CsCl-type NiAl(110) / about 10 Å of melt-quenched W2N / CsCl-type NiAl(110) junction, lowest-energy of 3 small samples, layers listed bottom to top, close-packed rows parallel by DFT-r2SCAN (remark: a learned potential made the glass; the film has reacted with the leads) => mean Bader partial charge of W in the interlayer 0.65 e, mean Bader partial charge of N in the interlayer -1.59 e
otherwise clean Si(001)-2×1, with its top two layers of Ge, reaction H* + H* → H2(g) (recombinative desorption) at neighbouring atoms of two dimers in one row (Ge-H and Ge-H), 2.36 nm² cell by r2SCAN+rVV10 (remark: this method missed its lab check on barriers; the reference surface relaxed to a lower form) => activation energy 1.41 eV, reverse activation energy from the adsorbed products 0.54 eV
Mo(321) with adsorbed SiN by optB88-vdW//rev-vdW-DF2 (remark: the same calculation in rev-vdW-DF2 missed its lab check) => ΔE_f (vs. NH3(g), SiH4(g), H2(g)) -2.08 eV
amorphous In-Ga-Zn-O (In:Ga:Zn = 5:1:3), Zn atom (bonded to 4 O; 3.76 Å from the defect) at an O vacancy (charge +2; the missing O was bonded to 3 In and 1 Ga; nearest metals In at 2.3 Å, In at 2.3 Å, Ga at 2.5 Å, In at 2.6 Å and In at 3.4 Å) by DFT-r2SCAN (remark: not checked against measurements; a learned potential made the glass; without the cell's charged background, about 0.2 eV higher per unit of positive charge; with the core hole its sign may differ) => initial-state Zn 1s core-level shift (CLS) from the mean Zn binding energy in the defect-free film 0.28 eV, change in the atom's initial-state Zn 1s binding energy on introducing the defect 0.04 eV
bare TiN(100), reaction HfCl4 → HfCl4* (between the inhibitors) at a full inhibitor layer of acetylacetone (enol) (bound by Hacac → C5H7O2* + ½ H2; 3.4 per nm²), less one molecule per cell,, 1.78 nm² cell, gas at 10 Pa by transition-state theory on optB88-vdW//r2SCAN+rVV10 (remark: not checked against measurements; from a constrained structure, not a true saddle; the top may be a constrained point on the way into the layer; with estimated vibrations) => log10 of net reaction events per site per second at 150 °C, disregarding competing reactions 4.2, log10 of net reaction events per site per second at 250 °C, disregarding competing reactions 4.1, log10 of net reaction events per site per second at 350 °C, disregarding competing reactions 2.4
aqueous cleavage of the Si-C bond of SiF-CH2 at a corner of the cage Si4(CH2)6, whose other corners bear H (a cluster model of SiC) by HF2⁻, 3 additional explicit water molecules, 1 M etchant, associative mechanism by ωB97M-V/SMD//B3LYP-D4 (remark: this method missed its lab check) => gas-phase electronic energy component of the Gibbs free energy of activation at 25 °C 34.1 kJ mol⁻¹, continuum solvation contribution to the Gibbs energy of activation at 25 °C 70.4 kJ mol⁻¹, ZPE contribution to ΔG‡ at 25 °C 2.0 kJ mol⁻¹, thermal enthalpy term in the activation free energy at 25 °C 2.5 kJ mol⁻¹, contribution of the entropy of activation to ΔG‡ at 25 °C (−TΔS‡) 50.1 kJ mol⁻¹
polar orthorhombic hafnium oxide (Pca21, #29), substitutional Se impurity at the O site, 4a site coordinated by 3 Hf and 1 O, average neighbour distance 2.21 Å, with elemental reservoirs by r2SCAN with HSE06 band edges (remark: not checked against measurements) => defect formation energy E^f for a mid-gap Fermi level 6.92 eV, favoured charge state with the Fermi energy at the middle of the band gap 0.00 e
one Li atom on free-standing pristine monolayer 1T-SnS2 by rev-vdW-DF2 on r2SCAN+rVV10 geometries (remark: the same calculation in r2SCAN+rVV10 missed its lab check) => binding energy at the most stable site, relative to the free atom (positive = bound) 2.82 eV, transition-state energy relative to the isolated atom, for passage through the sheet -0.11 eV
bare Cu(111) surface, reaction HfCp(NMe2)3 → C11H22HfN3* + H* (by C-H scission; HfCp(NMe2)3 = (cyclopentadienyl)tris(dimethylamido)hafnium), 0.88 nm² surface unit cell by r2SCAN+rVV10 => C–H separation at the saddle point for the bond that breaks 1.83 Å, lower bound on the imaginary frequency of the transition state 246 1/cm, zero-point energy of the transition state less that of the separated reactants -0.17 eV
amorphous InGaZnO4 surface with an OH density of 6.9 nm⁻², etch step *In + *OH + HI(g) → *In-I + H2O(g) (HI turning OH into H2O, with its I going to In), surface unit cell of 1.16 nm² by rev-vdW-DF2//r2SCAN+rVV10 (remark: not checked against measurements; a better way to the gas may need less; no saddle was found; one patch of a glass that a learned potential made; the barrier from the intact adsorbed state is unknown; the surface is metastable, as it has a lower form) => overall activation energy with desorption included, taken as the largest climb from any state to a later one 0.47 eV
amorphous oxide of In and Ga in the atomic ratio 1:5, O atom (bonded to 1 In and 2 Ga; 2.35 Å from the defect) at an O vacancy (charge +2; the missing O was bonded to 3 Ga; nearest metals Ga at 1.7 Å, Ga at 2.1 Å, Ga at 2.2 Å, Ga at 2.4 Å and Ga at 3.2 Å) by DFT-r2SCAN (remark: such values missed their lab check; a learned potential made the glass) => ¹⁷O quadrupole coupling constant (C_Q) 3.95 MHz, asymmetry parameter of the nuclear quadrupole interaction 0.60
α-cristobalite SiO2(101) with 4.9 single silanols per nm², reaction O-H* + RuO4 → O-RuO3(OH)*, 1.63 nm² cell by ωB97M-V//r2SCAN+rVV10 (remark: not checked against measurements; its electronic state is in doubt) => reaction energy from the separated reactants to the adsorbed products 0.68 eV
AlH2Cp adsorbed on Al-terminated Al3Ti(110) by detailed balance with unit sticking on r2SCAN+rVV10//rev-vdW-DF2 (remark: the same calculation in rev-vdW-DF2 missed its lab check on binding energies) => log10 of the rate constant for desorption in s⁻¹ at 200 °C -7.4, log10 of the rate constant for desorption in s⁻¹ at 300 °C -3.0, log10 of the rate constant for desorption in s⁻¹ at 400 °C 0.1
gaseous ZrCl2Br, name: bromodichlorozirconium by ωB97X-D3(BJ) => center-to-ligand Zr-Cl separation 2.328 Å, Zr–Br separation 2.474 Å, Br–Zr–Cl angle 120 °, Cl-Zr-Cl bond angle 120 °
pristine RuAl(110), surface Al atom (bonded to 6 Ru and 4 Al, and to Al of the adsorbate; 0.1 Å below the adsorbate-free surface's top heavy atom) beside intact adsorbed Al(NMe2)3, θ = 1.00 nm⁻² by r2SCAN+rVV10 => minimum Al–Ru bond length 2.50 Å, largest bond length d(Al–Ru) 2.62 Å, min. Al-Al bond distance 2.83 Å, longest Al–Al bond 2.97 Å, bond length from surface Al to adsorbate Al 2.73 Å
Mo in place of one Ni atom in the top plane of the Ni-terminated δ-Ni2Si(100) surface, axes b < a < c by RPBE on rescaled rev-vdW-DF2 geometries (remark: the same calculation in rev-vdW-DF2 missed its lab check on pure metals; the clean slab may be magnetic) => substitution energy of Mo for Ni relative to solid Mo and ferromagnetic bulk Ni 1.67 eV
hydroxylated α-Al2O3(0001), with 15.3 bridging OH per nm², ordered monolayer of the silanetriol C12H12O3Si (O-H* + R-Si(OH)3 → O-Si(OH)2R* + H2O, R = biphenyl-4-yl), 5.11 molecules per nm², 2 per cell by rev-vdW-DF2 (remark: this kind of calculation missed its lab check; the silanes aren't cross-linked) => film thickness from the topmost atom of the uncoated substrate to the topmost atom of the monolayer, ignoring hydrogen 10.7 Å
CF2 adsorbed on a free monolayer of WSe2, coverage 0.66 per nm², intact by r2SCAN+rVV10 => d_min(C_ads···Se_surf), nonbonded 3.05 Å, largest change in carbon-fluorine bond length on adsorption 0.004 Å
AlN(10-10), with one NH2 on each top Al and one H on each top N, after replacing 6.5 NH2 per nm² by Cl, reaction NH2(surface) + 1/2 Cl2(g) → Cl(surface) + 1/2 N2(g) + H2(g), surface unit cell of 0.93 nm² by rev-vdW-DF2//r2SCAN+rVV10 (remark: not checked against measurements) => average reaction energy from zero to this coverage -0.78 eV
CH3NCH adsorbed on C54-TiSi2(111) with Si termination by rev-vdW-DF2 => total net Bader charge summed over the adsorbate atoms -1.58 e, work function shift on adsorption at 1 adsorbate per 1.36 nm² -0.38 eV, highest-frequency harmonic mode of the adsorbate 3025 1/cm
CH adsorbed on Hf/N-terminated HfN(100) by rev-vdW-DF2 (remark: this method missed its lab check; the program warned about an electronic state) => formation energy referenced to gas-phase CH4 and H2 2.10 eV
coherent rutile TiO2/SiO2 multilayer with periodic (110) stacking, 1 and 3 cation planes in turn, stress-free, space group Pmm2, the ideal rutile cell's axes a ≤ b, single domain at 0 K and fixed strain by DFT-PBEsol (remark: the same calculation in r2SCAN+rVV10 missed its lab check; its symmetry isn't settled; undoped rutile TiO2 comes out much too soft) => lowest principal value of the static dielectric constant κ 17.2, middle eigenvalue of ε_static 18.6, ε_static (largest eigenvalue) 20.2
aqueous cleavage of the Si-Si bond of SiH2-SiH2 in the ring SiH2(SiH2)4 (a cluster model of amorphous silicon) by F⁻, 3 additional explicit water molecules, 1 M etchant, associative mechanism by PBE0-D3(BJ)/SMD//B3LYP-D4 (remark: this method missed its lab check) => Gibbs energy change ΔG for forming the prereaction complex from the separated reactants at 25 °C 25.1 kJ mol⁻¹, Gibbs free energy of the first transition state (Si-F bond formation) relative to the separated reactants at 25 °C 60.1 kJ mol⁻¹, Gibbs free energy at 25 °C of adduct intermediate Int1 referenced to the infinitely separated reactants 55.6 kJ mol⁻¹, free energy of intermediate 2, with the bond cleaved and a new group on the centre, relative to the isolated reactants at 25 °C 82.2 kJ mol⁻¹, ΔG(isolated reactants → IM3) at 25 °C (bond broken and new group on the center in IM3) 78.2 kJ mol⁻¹, ΔG(TS4) vs. separated reactants (H transfer, 25 °C) 88.3 kJ mol⁻¹
bare TiN(100) versus amorphous Al2O3 with 7.2 OH per nm², initial uptake of WCl5 after the inhibitor aniline (100 Pa; a full layer wherever it stays), partial pressure of the precursor: 10 Pa by transition-state theory on rev-vdW-DF2//r2SCAN+rVV10 (no better than guessing on published processes) (remark: this method missed its lab check on sticking probabilities; first steps on ideal surfaces, not a film's selectivity; one patch of a glass that a learned potential made; the limits are for a further step that takes 1 s or no time; the slab has a lower form; this approach missed its lab check on selectivity; uptake on TiN(100) is rough) => lower limit of log10 of the uptake rate on TiN(100) over that on Al2O3 at 250 °C -19.3, upper bound of the log10 uptake-rate ratio of TiN(100) to Al2O3 at 250 °C 0.0